Within r²SCAN, the point defect Re_Hf in m-HfO2 (minimum-energy configuration at every charge state) (remark: the supercell may bias an open shell's anisotropy; not checked against measurements) is found to have a strain derivative of the defect formation energy, dE_f/dε, for biaxial tension in the (001) plane, q = -1, EF at the VBM of 6 meV/% and a rate of change of formation energy with axial tensile strain, stress applied along [100] only, charge -1, electron chemical potential at the valence band maximum of -64 meV/%.

The O_N–Vac_N pair in N2 O1 Si2 (Cmc21) (minimum-energy configuration at every charge state) was studied in HSE06 (remark: the supercell may bias an open shell's anisotropy; not checked against measurements), where its strain derivative of the defect formation energy, dE_f/dε, for biaxial tension in the (001) plane, q = -1, EF at the VBM equals -139 meV/% and its rate of change of formation energy with axial tensile strain, stress applied along [100] only, charge -1, electron chemical potential at the valence band maximum equals 13 meV/%.

Tc on Si's site in alpha-quartz SiO2 (P3221) (in its lowest form at each charge) was studied in DD-r2SCAN (remark: the supercell may bias an open shell's anisotropy; not checked against measurements), where its strain derivative of the defect formation energy, dE_f/dε, for biaxial tension in the (001) plane, q = -1, EF at the VBM equals -118 meV/%, its strain sensitivity of the defect formation energy under [100] uniaxial tensile stress, signed minimum over orientations (q = -1, Fermi level at VBM) equals -74 meV/% and its upper limit over orientations of the formation energy vs. tensile strain slope, uniaxial stress along [100], charge -1, Fermi energy at the valence band edge equals -13 meV/%.

Within r²SCAN, N on O's site in bixbyite In2O3 (Ia-3) (in its lowest form at each charge) (remark: the supercell may bias an open shell's anisotropy; not checked against measurements) is found to have a lowest (most negative or least positive) strain derivative of the formation energy among defect orientations, (001) biaxial tension, charge state +2, Fermi level at the valence band maximum of -117 meV/%, a largest (most positive) strain derivative of the formation energy among defect orientations, (001) biaxial tension, charge state +2, Fermi level at the valence band maximum of -10 meV/%, a strain sensitivity of the defect formation energy under [110] uniaxial tensile stress, signed minimum over orientations (q = +2, Fermi level at VBM) of -48 meV/% and an upper limit over orientations of the formation energy vs. tensile strain slope, uniaxial stress along [110], charge +2, Fermi energy at the valence band edge of 34 meV/%.

Within DD-r2SCAN, a vacancy of Mg next to interstitial H in MgO (Fm-3m) (in its lowest form at each charge) (remark: the supercell may bias an open shell's anisotropy; not checked against measurements) is found to have a minimum dE_f/dε over defect orientations for biaxial tensile strain in the (001) plane, charge state 0 of -93 meV/%, a maximum dE_f/dε over defect orientations for biaxial tensile strain in the (001) plane, charge state 0 of -4 meV/%, a strain derivative of the defect formation energy for uniaxial stress along [110] (tensile strain positive), charge state 0, minimum over defect orientations of -44 meV/% and a maximum ∂E_form/∂ε over orientations, uniaxial tension along [110] with lateral relaxation, charge state 0 of -2 meV/%.

Interstitial N in beta-Ga2O3 (C2/m) (in its lowest form at each charge) was studied in HSE06 (remark: the supercell may bias an open shell's anisotropy; not checked against measurements), where its strain derivative of the defect formation energy, dE_f/dε, for biaxial tension in the (001) plane, q = +1, EF at the VBM equals -74 meV/% and its rate of change of formation energy with axial tensile strain, stress applied along [100] only, charge +1, electron chemical potential at the valence band maximum equals -13 meV/%.

Within HSE06, Mn on Sn's site in rutile SnO2 (P42/mnm) (in its lowest form at each charge) (remark: the supercell may bias an open shell's anisotropy; not checked against measurements) is found to have a strain derivative of the defect formation energy, dE_f/dε, for biaxial tension in the (001) plane, q = -1, EF at the VBM of 21 meV/% and a rate of change of formation energy with axial tensile strain, stress applied along [100] only, charge -1, electron chemical potential at the valence band maximum of 4 meV/%.

Within r²SCAN, the Si_La–O_i pair in hexagonal La2O3 (P-3m1) (minimum-energy configuration at every charge state) (remark: the supercell may bias an open shell's anisotropy; not checked against measurements) is found to have a strain derivative of the defect formation energy, dE_f/dε, for biaxial tension in the (001) plane, q = +2, EF at the VBM of 271 meV/%, a strain sensitivity of the defect formation energy under [100] uniaxial tensile stress, signed minimum over orientations (q = +2, Fermi level at VBM) of 3 meV/% and an upper limit over orientations of the formation energy vs. tensile strain slope, uniaxial stress along [100], charge +2, Fermi energy at the valence band edge of 76 meV/%.

Within DD-r2SCAN, a vacancy of O next to a vacancy of O in rhombohedral LaAlO3 (R-3c) (in its lowest form at each charge) (remark: rough, as the host's stress is far from linear; the supercell may bias an open shell's anisotropy; not checked against measurements) is found to have a strain derivative of the defect formation energy, dE_f/dε, for biaxial tension in the (001) plane, q = +1, EF at the VBM of 22 meV/%, a strain sensitivity of the defect formation energy under [100] uniaxial tensile stress, signed minimum over orientations (q = +1, Fermi level at VBM) of 3 meV/% and an upper limit over orientations of the formation energy vs. tensile strain slope, uniaxial stress along [100], charge +1, Fermi energy at the valence band edge of 7 meV/%.

Within DD-r2SCAN, a vacancy of Ga next to a vacancy of O in InGaZnO4 (P2/m) (with its cations ordered, in its lowest form at each charge) (remark: the supercell may bias an open shell's anisotropy; not checked against measurements) is found to have a biaxial strain coefficient of the formation energy, (001) plane, tensile strain positive, charge state q = 0 of -98 meV/% and a dE_f/dε (uniaxial stress ∥ [100], tensile ε > 0, q = 0) of -19 meV/%.

Within DD-r2SCAN, Re on Si's site in β-Si3N4 (P63/m) (in its lowest form at each charge) (remark: the supercell may bias an open shell's anisotropy; not checked against measurements) is found to have a biaxial strain coefficient of the formation energy, (001) plane, tensile strain positive, charge state q = 0 of -133 meV/%, a strain derivative of the defect formation energy for uniaxial stress along [100] (tensile strain positive), charge state 0, minimum over defect orientations of -106 meV/% and a maximum ∂E_form/∂ε over orientations, uniaxial tension along [100] with lateral relaxation, charge state 0 of 24 meV/%.

Within HSE06, the point defect Ta_Al in α-Al2O3 (R-3c) (minimum-energy configuration at every charge state) (remark: the supercell may bias an open shell's anisotropy; not checked against measurements) is found to have a strain derivative of the defect formation energy, dE_f/dε, for biaxial tension in the (001) plane, q = +1, EF at the VBM of -172 meV/%, a strain sensitivity of the defect formation energy under [100] uniaxial tensile stress, signed minimum over orientations (q = +1, Fermi level at VBM) of -75 meV/% and an upper limit over orientations of the formation energy vs. tensile strain slope, uniaxial stress along [100], charge +1, Fermi energy at the valence band edge of -39 meV/%.

The point defect Cu_Hf in Hf1 O4 Zr1 (Pc) (ordered phase of the alloy, minimum-energy defect configuration at each q) was studied in r²SCAN (remark: the supercell may bias an open shell's anisotropy; not checked against measurements), where its strain derivative of the defect formation energy, dE_f/dε, for biaxial tension in the (001) plane, q = -2, EF at the VBM equals 38 meV/% and its rate of change of formation energy with axial tensile strain, stress applied along [100] only, charge -2, electron chemical potential at the valence band maximum equals 38 meV/%.

The Al_Ti–Vac_O pair in anatase TiO2 (minimum-energy configuration at every charge state) was studied in DD-r2SCAN (remark: the supercell may bias an open shell's anisotropy; not checked against measurements), where its strain derivative of the defect formation energy, dE_f/dε, for biaxial tension in the (001) plane, q = +2, EF at the VBM equals 7 meV/%, its strain sensitivity of the defect formation energy under [100] uniaxial tensile stress, signed minimum over orientations (q = +2, Fermi level at VBM) equals -53 meV/% and its upper limit over orientations of the formation energy vs. tensile strain slope, uniaxial stress along [100], charge +2, Fermi energy at the valence band edge equals 59 meV/%.

Within DD-r2SCAN, the Vac_Hf–Vac_O pair in hafnon (HfSiO4) (minimum-energy configuration at every charge state) (remark: the supercell may bias an open shell's anisotropy; not checked against measurements) is found to have a strain derivative of the defect formation energy, dE_f/dε, for biaxial tension in the (001) plane, q = -3, EF at the VBM of -92 meV/%, a strain sensitivity of the defect formation energy under [100] uniaxial tensile stress, signed minimum over orientations (q = -3, Fermi level at VBM) of -56 meV/% and an upper limit over orientations of the formation energy vs. tensile strain slope, uniaxial stress along [100], charge -3, Fermi energy at the valence band edge of -32 meV/%.

Within DD-r2SCAN, the point defect Y_Zr in zircon-type ZrSiO4 (minimum-energy configuration at every charge state) (remark: the supercell may bias an open shell's anisotropy; not checked against measurements) is found to have a biaxial strain coefficient of the formation energy, (001) plane, tensile strain positive, charge state q = 0 of -148 meV/%, a strain derivative of the defect formation energy for uniaxial stress along [100] (tensile strain positive), charge state 0, minimum over defect orientations of -75 meV/% and a maximum ∂E_form/∂ε over orientations, uniaxial tension along [100] with lateral relaxation, charge state 0 of -66 meV/%.

The Si_Zr–Vac_O pair in monoclinic ZrO2 (P21/c) (minimum-energy configuration at every charge state) was studied in HSE06 (remark: the supercell may bias an open shell's anisotropy; not checked against measurements), where its strain derivative of the defect formation energy, dE_f/dε, for biaxial tension in the (001) plane, q = -1, EF at the VBM equals -57 meV/% and its rate of change of formation energy with axial tensile strain, stress applied along [100] only, charge -1, electron chemical potential at the valence band maximum equals -79 meV/%.

The point defect Cu_Y in cubic Y2O3 (Ia-3) (minimum-energy configuration at every charge state) was studied in r²SCAN (remark: the supercell may bias an open shell's anisotropy; not checked against measurements), where its lowest (most negative or least positive) strain derivative of the formation energy among defect orientations, (001) biaxial tension, charge state -1, Fermi level at the valence band maximum equals 23 meV/%, its largest (most positive) strain derivative of the formation energy among defect orientations, (001) biaxial tension, charge state -1, Fermi level at the valence band maximum equals 34 meV/%, its strain sensitivity of the defect formation energy under [110] uniaxial tensile stress, signed minimum over orientations (q = -1, Fermi level at VBM) equals -27 meV/% and its upper limit over orientations of the formation energy vs. tensile strain slope, uniaxial stress along [110], charge -1, Fermi energy at the valence band edge equals 54 meV/%.

Within HSEsol, the point defect Zn_Ge in rutile GeO2 (minimum-energy configuration at every charge state) (remark: the supercell may bias an open shell's anisotropy; not checked against measurements) is found to have a strain derivative of the defect formation energy, dE_f/dε, for biaxial tension in the (001) plane, q = -1, EF at the VBM of -142 meV/% and a rate of change of formation energy with axial tensile strain, stress applied along [100] only, charge -1, electron chemical potential at the valence band maximum of -37 meV/%.

The point defect Vac_Sc in cubic Sc2O3 (minimum-energy configuration at every charge state) was studied in DD-r2SCAN (remark: the supercell may bias an open shell's anisotropy; not checked against measurements), where its minimum dE_f/dε over defect orientations for biaxial tensile strain in the (001) plane, charge state 0 equals -95 meV/%, its maximum dE_f/dε over defect orientations for biaxial tensile strain in the (001) plane, charge state 0 equals 7 meV/%, its strain derivative of the defect formation energy for uniaxial stress along [110] (tensile strain positive), charge state 0, minimum over defect orientations equals -80 meV/% and its maximum ∂E_form/∂ε over orientations, uniaxial tension along [110] with lateral relaxation, charge state 0 equals 85 meV/%.